DFT results

molybdenum (110) (clean starting surface, added hydrogen coverage 14.3 nm⁻²), recoil ejection of Mo from the surface, kick along the outward normal to the Mo atom, which has 10 Mo-Mo and 3 Mo-H bonds to the surface and lies 1.08 Å below the highest atom, 0.84 nm² cell at 0 K, one trajectory after a recoil of 8.582 eV by r2SCAN molecular dynamics => atomic-sphere magnetic moment of the Mo at t = 134.97 fs 4.43 μ_B, atomic-sphere magnetic moment of the Mo at t = 176.77 fs 4.51 μ_B